Calculated properties

CsCdBiBr<sub>6</sub> (space group P312), Al<sub>Cd</sub> center, 1 in every 6 substituted by HSE12 → calculated maximum gap around the Fermi energy 3.508 eV, total spin moment per cell 1 μB, highest spin magnetic moment among all atomic sites 0.145 μB
CoRh2Pd12 (space group C2/m) by r2SCAN+rVV10 (remark: doubtful: it includes the strain energy of another functional's geometry) → RhPd<sub>4</sub>–CoPd<sub>4</sub> mixing energy (R-3m endmembers as reference) -17.24 meV atom⁻¹
Zr<sub>4</sub>Zn<sub>3</sub>Al (space group P4/mmm), (110) facet, 10.8 Å thin film by r²SCAN → specific surface energy 1.73 J m-2
KTaN<sub>2</sub> (space group I-42d), Vac<sub>K</sub><sup>0</sup> center, simulation box of 32 atoms by GGA-PBEsol (remark: doubtful: the moment doesn't fit the electron count, so bands are partly filled on this k-mesh) → total spin moment per cell 0.597 μB, highest spin magnetic moment among all atomic sites 0.037 μB
AlN (space group P4<sub>2</sub>/mnm), (110) facet, 13.1 Å thin film by HSE → specific surface energy 2.53 J m-2
chalcopyrite CdSnP2 (space group I-42d), Ni substituting for Cd, 10% Ni by r²SCAN → calculated maximum gap around the Fermi energy 0.362 eV, calculated occupied-unoccupied gap 0.000 eV [measured: undoped CdSnP2 (I-42d): band gap = 1.14 eV]
Ti<sub>10</sub>Sn<sub>7</sub> (space group P-31m), (10-10) facet, 14.1 Å thin film by HISS → work function Φ 4.56 eV
Sb2SeTe2 (space group P21/m), sheet, 1 layer by TASK → IP 5.18 eV
Fe<sub>6</sub>MnCo<sub>2</sub> (space group R-3) by LDA (remark: doubtful: it includes the strain energy of another functional's geometry) → Fe<sub>2</sub>Co–Fe<sub>2</sub>Mn mixing energy (P-3m1 endmembers as reference) 12.05 meV atom⁻¹
Cu<sub>2</sub>Sb<sub>3</sub> (space group R-3c) by r²SCAN → formation energy 0.11 eV atom⁻¹
BaCuSeF (space group P4/nmm), (100) surface, 6.2 Å film by HSE → calculated electronic band gap 2.02 eV [measured: BaCuSeF (P4/nmm): band gap = 3.0 eV (298 K, bulk sample, undoped)]
Cu<sub>2</sub>GaAlTe<sub>4</sub> (space group I-4), Ge<sub>Ga</sub> center, 1 in every 4 substituted by r²SCAN → calculated occupied-unoccupied gap 0.000 eV
MgLaRhSi2 (space group F222) by HSE03 → mean density of states in a window of roughly ±0.4 eV centred on E<sub>F</sub> 0.378 states/eV per atom
pyrite-type SiN<sub>2</sub>, W<sub>Si</sub> center, 1 in every 16 substituted by MS-PBEl → total spin moment per cell 1.998 μB, highest spin magnetic moment among all atomic sites 1.527 μB
palmierite-type Sr<sub>3</sub>V<sub>2</sub>O<sub>8</sub>, Ce<sub>Sr</sub> center (6-fold site), 1 in every 6 substituted by r²SCAN (remark: doubtful: the cell isn't fully relaxed) → total spin moment per cell 2 μB, highest spin magnetic moment among all atomic sites 1.092 μB
Hf<sub>4</sub>Zr<sub>4</sub>C<sub>7</sub>N (space group Cm), Vac<sub>C</sub><sup>0</sup> center (site 3 of 7), simulation box of 48 atoms by BEEF-vdW → mean density of states in a window of roughly ±0.4 eV centred on E<sub>F</sub> 0.203 states/eV per atom
PtBiS (space group P213) by HSE → mean density of states in a window of roughly ±0.4 eV centred on E<sub>F</sub> 0.360 states/eV per atom
LaPbO<sub>2</sub>Cl (space group P2<sub>1</sub>/m) by WC (remark: doubtful: it includes the strain energy of another functional's geometry) → formation energy -2.37 eV atom⁻¹
Sc5Ga2Te (space group Fmmm), Zn substituting for Ga, 1 in 8 by GGA-PBEsol → mean density of states in a window of roughly ±0.4 eV centred on E<sub>F</sub> 1.164 states/eV per atom
Mg3La2Co2 (space group C2/m), (100) surface, 5.0 Å film by r²SCAN → magnetic moment 0.14 Bohr magnetons per atom
CaMgAl (space group P-62m), (10-10) facet, 13.5 Å thin film by HSE (remark: doubtful: it includes the strain energy of another functional's geometry) → specific surface energy 0.93 J m-2
BaMgAu (space group P4/nmm), (101) facet, 11.9 Å thin film by HSE (remark: doubtful: it includes the strain energy of another functional's geometry) → specific surface energy 0.61 J m-2
Cu<sub>5</sub>Al<sub>2</sub>Si (space group I4/mmm), (100) facet, 9.4 Å thin film by r²SCAN → specific surface energy 1.42 J m-2
Rh<sub>3</sub>Sn<sub>4</sub> (space group R-3m), (11-20) facet, 10.2 Å thin film by HSE → calculated electronic band gap 0.00 eV
In3GaAl2N6 (space group C2), (100) surface, 5.0 Å film by rev-vdW-DF2 → electron affinity χ 4.53 eV
scheelite-type HfGeO<sub>4</sub>, Ti<sub>Hf</sub> center, 1 in every 4 substituted by GW (G₀W₀@PBEsol) → calculated maximum gap around the Fermi energy 4.668 eV, calculated occupied-unoccupied gap 4.668 eV
TaV<sub>2</sub>SnS<sub>8</sub> (space group P2/m) by r2SCAN+D3(BJ) → unit cell dimension a 6.051 Å, b lattice parameter 3.426 Å, c-axis length 11.49 Å, volumetric mass density 4.586 g/cc, mean nearest-neighbour (NN) spacing 2.426 Å, angle between the a and c axes of the conventional cell 90.08 degrees
Ga<sub>6</sub>AlP<sub>7</sub> (space group R3m) by revPBE0 → calculated maximum gap around the Fermi energy 3.014 eV, calculated occupied-unoccupied gap 3.014 eV
PdAu<sub>4</sub>Ag<sub>3</sub> (space group I4/mmm) by r2SCAN+SOC → mean density of states in a window of roughly ±0.2 eV centred on E<sub>F</sub> 0.298 states/eV per atom
SiGe<sub>2</sub> (space group C222<sub>1</sub>) by GGA-PBEsol → Voigt–Reuss–Hill shear modulus 52.00 GPa, isotropic Young's modulus in the Voigt–Reuss–Hill (VRH) scheme 123.5 GPa, Poisson's ratio ν<sub>H</sub> in the Hill approximation 0.188, calculated Vickers hardness (empirical relation) 7.852 GPa, aggregate compressional wave velocity V<sub>P</sub> 5.254 km s⁻¹, speed of sound (shear waves, polycrystal) 3.258 km s⁻¹
LaAlSiO<sub>5</sub> (space group C2/c) by OFR2 → formation energy -3.20 eV atom⁻¹
NaBa<sub>2</sub>Ni<sub>3</sub>O<sub>6</sub> (space group Fmmm), Vac<sub>Ba</sub><sup>0</sup> center (10-fold site), 24-site supercell, all Δμ = 0 relative to the elemental phases by HSE (remark: doubtful: it includes the strain energy of another functional's geometry) → defect formation enthalpy ΔH<sub>f</sub> 7.57 eV